SnBiSbTe4, sheet by HSEsol (remark: doubtful) → conduction band minimum below the vacuum level 4.42 eV
Mg2Zn2S3Se in Cm, (2,2) superlattice by r²SCAN → theoretical density 3.367 g/cm3, avg. NN distance rNN 2.380 Å, a-axis lattice constant 13.12 Å, b lattice parameter 3.951 Å, c-axis length 6.845 Å, angle between the a and c axes of the conventional cell 99.88 degrees
RuPtNi2Si4 in Pm by MACE-MPA-0 (machine-learned potential) → enthalpy of formation -0.58 eV per atom
BiInSeTe2, sheet, bilayer, 180° twist, Te on top of In by PBE+D3(BJ) (remark: doubtful) → ionization potential (IP) 5.43 eV
CaZrIr4 in F-43m, (1,1) superlattice by GGA-PBEsol → theoretical density 14.71 g/cm3, avg. NN distance rNN 2.768 Å, a-axis lattice constant 7.407 Å, average bond length from Ca to its 16 closest atoms 3.105 Å, average bond length from Zr to its 16 closest atoms 3.105 Å
FeNiB2 in Pmn21 by GGA-PBEsol (remark: doubtful: it includes the strain energy of another functional's geometry) → enthalpy of formation -0.39 eV per atom
Ta4Se7S in Cm by DFT-LDA (remark: doubtful) → electronic density of states near the Fermi level (within about 0.4 eV) 0.642 states/eV per atom
bismuth(III) telluride (Bi2Te3), sheet, 2L, parallel, top-layer Te over bottom-layer Bi by HSE → conduction band minimum below the vacuum level 4.25 eV